Computed values

DFT-LDA predicts that a neutral silver-on-lanthanum antisite defect (17-fold site) in La₃Ag₅Zn₆ (space group C2/m) (28-atom cell, μi = μi(pure element)) (remark: doubtful: it includes the strain energy of another functional's geometry) has a ΔEf of 2.67 eV.
r2SCAN meta-GGA predicts that a neutral Pd vacancy (6-fold site) in Sr3Pd7In2 (space group C2/m) (36-atom cell, from the pure elements) has a ΔEf of 1.91 eV.
HSE06 hybrid DFT predicts that a neutral germanium-on-silver antisite defect (site 1 of 2) in Ag₂GaGeTe₄ (space group I4̄) (32-atom cell, μi = μi(pure element)) (remark: doubtful: it includes the strain energy of another functional's geometry) has a ΔEf of 1.52 eV.
GGA-PBEsol gives a neutral aluminum vacancy (site 1 of 3) in Ti₄TaAl₅ (space group P2/m) (30-atom cell, μi = μi(pure element)) a ΔEf of 2.93 eV.
r2SCAN meta-GGA gives a neutral chlorine interstitial in Na₃LuCl₆ (space group R3̄) (30-atom cell, μi = μi(pure element)) (remark: doubtful: the cells may differ in a second way, such as a distortion that only some of them made, so their differences needn't come from the stated change) a ΔEf of 0.66 eV.
r2SCAN meta-GGA predicts that a neutral selenium-on-cobalt antisite defect in a sheet of CoPtSe₄ (36-atom cell, μi = μi(pure element)) has a ΔEf of 1.21 eV.
PET-MAD-S 1.6 (machine-learned potential) gives a neutral Au interstitial in WAs2 (space group C2/m) (36-atom cell, W-rich) a ΔEf of 4.53 eV.
r2SCAN meta-GGA gives a neutral oxygen vacancy (site 1 of 6) in HfTi₂O₆ (space group P1) (36-atom cell, μi = μi(pure element)) a ΔEf of 5.29 eV.
PET-OMat-S (machine-learned potential) predicts that a neutral titanium-on-zirconium antisite defect in ordered Hf₀.₅Zr₀.₅TiAs (space group I4mm) (30-atom cell, μi = μi(pure element)) has a ΔEf of 0.57 eV.
SCAN+rVV10 gives a neutral Ag-on-Ca antisite in CaYAgIn (space group F-43m) (32-atom cell, from the pure elements) (remark: doubtful: it includes the strain energy of another functional's geometry) a ΔEf of 1.52 eV.
r2SCAN+SOC predicts that a neutral interstitial boron atom in CaYIr₄ (space group F4̄3m) (24-atom cell, μi = μi(pure element)) (remark: doubtful: it includes the strain energy of another functional's geometry) has a ΔEf of 1.49 eV.
HSE06 hybrid DFT predicts that a neutral palladium-on-platinum antisite defect in Mg₂PtPd (space group Cmmm) (32-atom cell, μi = μi(pure element)) (remark: doubtful: it includes the strain energy of another functional's geometry) has a ΔEf of 0.26 eV.
MACE-MPA-0 (machine-learned potential) predicts that a neutral strontium-on-barium antisite defect in ordered Ba₀.₅Sr₀.₅Zn (space group P4/mmm) (32-atom cell, μi = μi(pure element)) has a ΔEf of -0.02 eV.
r2SCAN meta-GGA gives a neutral zinc vacancy in La₅Ru₂Zn (space group Fmmm) (32-atom cell, μi = μi(pure element)) a ΔEf of 1.02 eV.
mBEEF gives a neutral O vacancy (site 1 of 6) in CdZn2O3 (space group Pm) (24-atom cell, from the pure elements) (remark: doubtful: it includes the strain energy of another functional's geometry) a ΔEf of 2.85 eV.
HSE06 hybrid DFT predicts that a neutral copper vacancy in LaCu₄Al₈ (space group Immm) (26-atom cell, μi = μi(pure element)) (remark: doubtful: it includes the strain energy of another functional's geometry) has a ΔEf of 0.99 eV.
GGA-PBEsol predicts that a neutral copper-on-palladium antisite defect (12-fold site) in Pd₅CuAs (space group P4/mmm) (28-atom cell, μi = μi(pure element)) has a ΔEf of 0.00 eV.
SOGGA gives a neutral Ni vacancy (12-fold site) in HfTiNi2Si2 (space group Pmn21) (24-atom cell, from the pure elements) (remark: doubtful: it includes the strain energy of another functional's geometry) a ΔEf of 2.69 eV.
PET-OMat-S (machine-learned potential) gives a neutral Se vacancy (site 2 of 3) in Ga4Se3S (space group C2/m) (32-atom cell, from the pure elements) (remark: doubtful: it includes the strain energy of another functional's geometry) a ΔEf of 2.51 eV.
HSE06 hybrid DFT predicts that a neutral Al vacancy in RuCoAl (space group F-43m) (24-atom cell, from the pure elements) (remark: doubtful: it includes the strain energy of another functional's geometry) has a ΔEf of 2.58 eV.
r2SCAN meta-GGA predicts that a neutral Sc vacancy in Sc3PdGa5 (space group P31m) (27-atom cell, from the pure elements) has a ΔEf of 3.28 eV.
DFT-LDA gives a neutral Ti vacancy (15-fold site) in Ti4N (space group Cmmm) (30-atom cell, Ti-rich) (remark: doubtful: it includes the strain energy of another functional's geometry) a ΔEf of 4.24 eV.
GGA-PBEsol gives a neutral tellurium vacancy in UOTe (space group P4/nmm) (24-atom cell, μi = μi(pure element)) a ΔEf of 2.14 eV.
PET-OMat-S (machine-learned potential) gives a neutral copper-on-gold antisite defect in AuCu₃ (space group P6₃/mmc) (24-atom cell, Au-rich growth conditions) a ΔEf of 0.41 eV.